According to r2SCAN, La4N2S3 (C2/c) (+3% uniaxial strain along [010]) has a longest N–X distance (X = first-shell neighbor) of 2.420 Å and a mean lateral strain ε_lat of -0.942 %.

According to PBEsol, KCaI2Br (No. 1) (+3% biaxial strain in the (001) plane) has a calculated band-gap energy of 3.91 eV.

According to DD-r2SCANH+SOC, Al5AsSb4 (R3m) (+3% uniaxial strain along [1-100], other dimensions held) has a calculated band-gap energy of 0.90 eV.

According to HSE06, IrIn2 (C2/m) (remark: without LO-TO splitting) has a highest optical phonon frequency at Γ of 186 1/cm.

According to r2SCAN, KNaO6At2 (No. 146) has a m_h* (harmonic average over directions) of 0.299 m0, a maximum phonon frequency at Γ (simulation cell) of 718.0 1/cm and a mixing enthalpy with respect to R3c KO3At and R3c NaO3At of 12.45 meV per atom.

According to GW (G₀W₀@PBEsol), KTaP2 (No. 122) has a calculated direct band gap of 1.429 eV.

According to HSEsol, WC-type niobium(III) nitride (No. 187) (remark: without LO-TO splitting) has a highest optical phonon frequency at Γ of 578 1/cm.

According to MVS, RbKPdBr4 (No. 47) (+3.38% shear strain between [001] and [100]) has a calculated band-gap energy of 1.40 eV.